DFT results

Calculations on Li_{Pd} in Sr₆PdNi in P-31c (1/4 substitution) with r²SCAN+rVV10 yield a substitution energy E_sub of 1.6 eV.

With DFT-PBEsol, we obtain for neutral V_{Y} (site 1 of 2) in Y₃MoC₃ in Cmcm (cell size N_atoms = 28) a N(E) within ~0.4 eV of EF of 0.279 states/eV per atom.

Calculations on MgCd₅S₂Se₄ in R3 with vdW-DF2 yield a computed widest band gap in the vicinity of the Fermi level of 0.863 eV and a computed highest occupied to lowest unoccupied eigenvalue gap of 0.863 eV.

With DFT-HSE06, we obtain for a (110) thin film of MgIr₄ (≈13-Å-thick layer, film plane {210} in the underlying cubic frame, outermost Ir exchanged for Ru) a computed energy gap of 0.0 eV.

Calculations on BaMgAgAl in R3m with DFT-r2SCAN yield a volume per atom of 29 Å³/atom.

With r²SCAN+SOC, we obtain for neutral V_{Y} in YRuIn₃ in Pm-3m (cell size N_atoms = 30) a N(E) within ~0.4 eV of EF of 0.476 states/eV per atom.

Calculations on Co_{Ti} in TiO₂-II in Pbcn (1/8 substitution) with DFT-PBEsol yield a computed highest occupied to lowest unoccupied eigenvalue gap of 0.068 eV.

With MACE-MPA-0 (machine-learned potential), we obtain for an Ir₄Rh₅Ni(1 1 0) slab in P4/mmm (5.7 Å thick) a specific surface energy of 2.5 J m⁻².

With r²SCAN+D3(BJ)-ATM, we obtain for neutral V_{Sr} (site 1 of 2) in Sr₃ScIn₁₂ in P4/mmm (32-atom host supercell, chemical potentials taken from the elemental phases) a defect formation energy of 2.1 eV.

Calculations on neutral Hf_{Mn} in MnIn₂HfO₆ in R3 (cell size N_atoms = 40) with DFT-PBEsol yield a total spin moment ms of the cell of 15 Bohr magnetons and a maximum spin magnetic moment on a single atom of 4.307 Bohr magnetons.

Calculations on an ordered Sn₀.₅Ge₀.₂₅Si₀.₂₅(0 1 0) slab in Pm (H-terminated 14.8 Å slab) with N12 yield an ionization potential (IP) of 4.2 eV.

Calculations on a Fe₅Co₃PdNi(1 1 0) slab in P4mm (7.6 Å thick) with vdW-DF yield a N(E) within ~0.2 eV of EF of 0.828 states/eV per atom and a maximum spin magnetic moment on a single atom of 2.948 Bohr magnetons.